* KNaSe6At2 (space group #146): PET-MAD-S 1.6 (machine-learned potential) volume 40 Å³ per atom